Calculated properties

1. discandium carbide (Sc2C) (#164): DFT-LDA electronic DOS in a window of about ±0.2 eV centered on the Fermi energy 0.937 states/eV per atom, ⟨v_F⟩ 2.137 10⁵ m/s
2. TaIr (Cmmm), on the lattice of VIr: PBEsol+SOC electronic DOS in a window of about ±0.2 eV centered on the Fermi energy 0.625 states/eV per atom
3. WAlN2 (P3m1): HSE electronic DOS in a window of about ±0.2 eV centered on the Fermi energy 0.555 states/eV per atom, ⟨v_F⟩ 2.795 10⁵ m/s, VRH shear modulus G 112.8 GPa, VRH-averaged elastic modulus E 296.8 GPa, elastic stiffness coefficient c11 410.2 GPa, elastic stiffness coefficient c12 175.0 GPa
4. scandium monosulfide (ScS) (#194): r²SCAN electronic DOS in a window of about ±0.2 eV centered on the Fermi energy 0.539 states/eV per atom, ⟨v_F⟩ 4.325 10⁵ m/s
5. Pt4Nb (#87): DFT-LDA electronic DOS in a window of about ±0.2 eV centered on the Fermi energy 1.039 states/eV per atom
6. Ir2Rh (#139): HSEsol electronic DOS in a window of about ±0.2 eV centered on the Fermi energy 0.718 states/eV per atom, ⟨v_F⟩ 7.828 10⁵ m/s
7. Sn3Se2Te4 (P-3m1), on the lattice of Zr3Se2Te4: rev-vdW-DF2 electronic DOS in a window of about ±0.2 eV centered on the Fermi energy 0.528 states/eV per atom
8. Ag4Pt2GaSi (P-6m2): HISS electronic DOS in a window of about ±0.2 eV centered on the Fermi energy 0.357 states/eV per atom
9. ScY2CdN (#123): HSE electronic DOS in a window of about ±0.2 eV centered on the Fermi energy 0.388 states/eV per atom
10. TaTiCd (#129): AM05 electronic DOS in a window of about ±0.2 eV centered on the Fermi energy 0.765 states/eV per atom
11. ZnAgYCa (#216): GGA-PBEsol electronic DOS in a window of about ±0.2 eV centered on the Fermi energy 0.681 states/eV per atom, VRH shear modulus G 27.86 GPa, VRH-averaged elastic modulus E 71.72 GPa, elastic stiffness coefficient c11 81.92 GPa, elastic stiffness coefficient c12 43.27 GPa, elastic stiffness coefficient c44 35.60 GPa
12. GaRuSr2 (#160), at p = 3 GPa: OFR2 electronic DOS in a window of about ±0.2 eV centered on the Fermi energy 0.849 states/eV per atom, ⟨v_F⟩ 3.220 10⁵ m/s
13. Mo3Co (Pm-3n): DFT-LDA electronic DOS in a window of about ±0.2 eV centered on the Fermi energy 1.239 states/eV per atom, spin polarization around the Fermi energy -25.08 %, largest local spin magnetic moment μ_spin 0.909 μB
14. Cu2LaMg (#225): HSE12s electronic DOS in a window of about ±0.2 eV centered on the Fermi energy 0.809 states/eV per atom, ⟨v_F⟩ 4.457 10⁵ m/s
15. PbSi2CGe2 (P3m1), +3% biaxial strain in the (11-20) plane, other dimensions held: GGA-PBEsol electronic DOS in a window of about ±0.2 eV centered on the Fermi energy 0.092 states/eV per atom, strain-induced change in total energy 20.78 meV/atom, mean in-plane normal stress in the tension-positive convention 5.050 GPa
16. Au5Mn (#189): DFT-LDA electronic DOS in a window of about ±0.2 eV centered on the Fermi energy 0.454 states/eV per atom, spin polarization around the Fermi energy -31.74 %, largest local spin magnetic moment μ_spin 3.836 μB
17. Zr5CN4 (#187): vdW-DF-cx electronic DOS in a window of about ±0.2 eV centered on the Fermi energy 0.642 states/eV per atom
18. MoMnTa8 (#2), at p = 5 GPa: HSE electronic DOS in a window of about ±0.2 eV centered on the Fermi energy 0.702 states/eV per atom
19. NiPd2Sc3 (#123), -3% strain applied along the [110] axis: r²SCAN electronic DOS in a window of about ±0.2 eV centered on the Fermi energy 0.585 states/eV per atom, uniaxial stress (tension positive) -3.572 GPa
20. PdNb2 (#140): LDA (VWN) electronic DOS in a window of about ±0.2 eV centered on the Fermi energy 1.138 states/eV per atom
21. Hf6TeSe3 (#38): rev-vdW-DF2 electronic DOS in a window of about ±0.2 eV centered on the Fermi energy 0.322 states/eV per atom
22. FeYSi (#129): GGA-PBEsol electronic DOS in a window of about ±0.2 eV centered on the Fermi energy 0.950 states/eV per atom
23. FeV2 (#63), constrained to the Ti2Fe lattice: OFR2 (remark: doubtful) electronic DOS in a window of about ±0.2 eV centered on the Fermi energy 0.968 states/eV per atom, spin polarization around the Fermi energy 35.34 %, largest local spin magnetic moment μ_spin 1.737 μB
24. Zn2Pd (#225): HSE electronic DOS in a window of about ±0.2 eV centered on the Fermi energy 0.268 states/eV per atom, ⟨v_F⟩ 12.70 10⁵ m/s